HISS gives S_O near the interface of monolayer WS2 capped with amorphous HfO2 (0.7 Å from interface 1 in a-HfO2, coordinated by 2 Hf) (remark: one site in one model; a metastable level in HSE06; not converged with the cell's size; the same calculation in HSE06 missed its lab check) a transition level above valence band of monolayer WS2 (+2/+1) of 1.26 eV.